Computed values

At the r²SCAN level, Al3Pd2Fe [P-3m1] shows a heat of formation of -0.66 eV/atom.
At the r²SCAN level, NbBiSrO5 [Pca2_1] shows a heat of formation of -2.56 eV/atom.
According to r²SCAN, MnRu3Si6 [P-4c2] has a shear modulus of 116 GPa and an E-modulus of 289 GPa.
According to r²SCAN+rVV10, Si3BP5 [P-3m1] has a heat of formation of -0.16 eV/atom.